r2SCAN gives SrCu4Ge2 (Cmmm) an interband contribution to ε_2 at 0.5 eV of 25, an interband contribution to ε_2 at 0.75 eV of 20, an interband contribution to ε_2 at 1 eV of 13, an interband contribution to ε_2 at 1.25 eV of 18, an interband contribution to ε_2 at 1.5 eV of 15 and an interband contribution to ε_2 at 2 eV of 12.
r2SCAN predicts that La₂YMg₉ (No. 166) has an avg. Bader charge (La) of 0.81 e and an avg. Bader charge (Y) of 1.32 e.